Task: estimate the DFT-HSE06 result for the (11$\bar{2}$0) surface plane of hexagonal ordered ScSe$_{0.5}$S$_{0.5}$ [P6$_{3}$/mmc, #194] (thickness t = 3.7 Å).
Answer: electron work function 3.70 eV

Task: estimate the DFT-r2SCAN result for Nb substituting for Ti (site 4 of 8) in Ti8Al2C3N3 [P3m1] (12.5% Nb).
Answer: a-axis length 3.029 Å, lattice parameter c 23.66 Å, ⟨d$_{NN}$⟩ (dopant site, 3-fold coordination) 2.188 Å and per-atom volume change ΔV/V$_{0}$ 0.938 %

Q: What does DFT-PBEsol give for the (100) surface plane of tetragonal Ge$_{2}$Ir$_{2}$La [P4/nmm, #129] (thickness t = 4.3 Å)?
A: The specific surface energy is 1.45 J/m^2.

Q: What does DFT-r2SCAN give for hexagonal Ag$_{3}$Hf$_{3}$Pt$_{2}$ [P$\bar{6}$2m, #189]?
A: The DOS within ~0.4 eV of E$_{F}$ is 0.492 states/eV per atom, the arithmetic mean of the Voigt and Reuss shear moduli is 51.02 GPa, the aggregate Young's modulus Y (VRH) is 136.4 GPa, the C$_{11}$ is 210.2 GPa, the C$_{12}$ is 113.6 GPa and the C$_{13}$ is 106.2 GPa.

Q: What does DFT-r2SCAN give for a Pb-for-Sn substitution (site 1 of 3) in monoclinic HgSe$_{6}$Sn$_{5}$ [C2/m, #12] (1 of 15 replaced)?
A: The DOS within ~0.4 eV of E$_{F}$ is 0.243 states/eV per atom.

Q: What does DFT-r2SCAN give for the (11-20) surface of α-Ga2O3 [R-3c] (10.0 Å film)?
A: The specific surface energy is 1.69 J/m^2.

Task: estimate the DFT-PBEsol result for a (100) thin film of cobalt distannide (~13 Å thick, outermost Sn replaced by Zr).
Answer: average nearest-neighbor distance 2.517 Å, thickness t measured between outermost atomic centres 11.36 Å and separation between a replacement atom and the closest atom in the rest of the thin film 2.373 Å

Task: estimate the PET-OMat-S+D3(BJ) (machine-learned potential) result for tetragonal Al$_{2}$CS [I$\bar{4}$2d, #122].
Answer: bulk modulus 118 GPa

Task: estimate the DFT-r2SCAN result for a Hg-for-Al substitution (site 1 of 2) in tetragonal Al$_{4}$GaN$_{2}$P$_{3}$ [I$\bar{4}$m2, #119] (1 of 20 replaced) (remark: doubtful).
Answer: net magnetic moment of the simulation cell (spin only) 0.333 μB and largest single-site spin moment (m$_{max}$) 0.036 μB

Task: estimate the BEEF-vdW result for the neutral Rh vacancy (site 2 of 4) in orthorhombic B$_{3}$Cu$_{2}$Rh$_{4}$ [Amm2, #38] (36-atom simulation cell, with respect to the elemental phases) (remark: doubtful: it includes the strain energy of another functional's geometry).
Answer: energy of formation 2.27 eV

Task: estimate the DFT-HSE06 result for a N-for-C substitution (site 4 of 4) in trigonal ordered Ta$_{1.75}$Nb$_{0.25}$C [P3m1, #156] (1 of 16 replaced).
Answer: theoretical energy of the lowest unoccupied state relative to the highest occupied state 0.000 eV

Q: What does DFT-r2SCAN give for triclinic Hg$_{2}$In$_{3}$Li$_{3}$S$_{2}$Se$_{6}$ [P1, #1]?
A: The average volume per atom is 26.2 Å3/atom.